Computed values

crystal	system	method	remark	Nd dopant segregation energy from the center of the film (negative favors segregation) [eV per Nd]
m-HfO$_2$ (001) slab in vacuum (P21/c, 6 cation layers)	2×1 cell, bare, doped with 2 Nd for Hf and 1 O vacancy per 53 Å² cell, dopants in the outermost cation layer	PBEsol on r2SCAN+rVV10 geometries	the same calculation in r2SCAN+rVV10 missed its lab check; includes a lasting rearrangement of the host; the doped film is only metastable with the dopants in the middle	-1.474
m-Hf$_{0.5}$Zr$_{0.5}$O$_2$ (-111) slab in vacuum (P21/c, 6 cation layers)	Hf and Zr in alternate planes, bare, doped with 2 Nd for Hf and 1 O vacancy per 44 Å² cell, dopants in the outermost cation layer	r2SCAN+rVV10	this method missed its lab check	-1.334